a-In–Ga–Zn–O with cation ratio In:Ga:Zn = 2:2:1, O atom (bonded to 3 In and 1 Zn at 2.06 to 2.19 Å), defect-free quenched configuration #5 | r2SCAN (remark: such values missed their lab check; a learned potential made the glass; the sign means little, as η is near 1) | C_Q(¹⁷O) -2.66 MHz | EFG asymmetry parameter η 0.92